Calculated properties

DD-RSH-CAM predicts that Br on the O site in tetragonal HfO2 (remark: this charge state isn't settled) has a Br–O nearest-neighbour bond length for charge +7 of 1.69 Å and a Δr(Br) from the lattice site, q = +7 of 0.32 Å.
r²SCAN predicts that orthorhombic MgZnO2 (Pmc2₁) doped with Mo at 3.12% of the Mg sites, i.e. 6.6×10²⁰ Mo per cm³ (ordered alloy, periodic array of neutral dopants, at the undoped r2SCAN lattice, site symmetry 1) (remark: not checked against measurements; another form is close in energy, and other methods may prefer it) has an average linear lattice strain if the cell were allowed to relax of 0.170 %, a fractional change in lattice parameter a upon cell relaxation of 0.652 %, a lattice strain along b if the cell were freed of 0.190 %, a relative c-axis expansion expected on cell optimization of -0.330 %, a linear lattice strain per unit dopant concentration of 2.57 Å³ and a calculated strain-induced band-gap shift (dopant lattice strain only) of -0.001 eV.